Simulation summary

Compound	System	Method	Remark	Infrared intensity (per cell, field normal to the surface) [km/mol]
OH-terminated α-cristobalite SiO2(101) with 4.9 single Si-OH groups per nm²	band of the bend of OH bonded to Si (2 modes per cell) at the reacting site before the step Y-O-H* + HfCl4 → Y-O-HfCl3* + HCl (earlier: YCp3 binds at O-H and loses Cp as CpH, then H2O replaces the grafted group's Cp with OH, releasing CpH (twice)), 1.6 nm² cell	GGA-PBEsol	not checked against measurements; one OH had gained or lost an atom beforehand, which the equation doesn't show	20